Simulation summary

ZnMo2O7 (P21); DFT (r2SCAN); high-frequency dielectric constant: 3.56; ε_ion: 4.66; refractive index n: 1.89; birefringence: 0.099; reflectance R (hν < Eg): 0.094; electronic contribution to the polarizability: 16.5 Å³ per formula unit
HfTa(PO4)3 (R3c); hybrid DFT (HSE06); high-frequency dielectric constant: 2.79; refractive index n: 1.67; birefringence: 0.025; reflectance R (hν < Eg): 0.063; electronic contribution to the polarizability: 22.3 Å³ per formula unit
Al₂Ge₂O₇ (P2₁/c); DFT (r2SCAN); high-frequency dielectric constant: 3.01; ε_ion: 6.41; refractive index n: 1.73; birefringence: 0.035; reflectance R (hν < Eg): 0.072; electronic contribution to the polarizability: 12.0 Å³ per formula unit
Mn₂NiO₈ (P-3); hybrid DFT (HSE06); high-frequency dielectric constant: 4.31; refractive index n: 2.08; birefringence: 0.116; reflectance R (hν < Eg): 0.122; electronic contribution to the polarizability: 17.9 Å³ per formula unit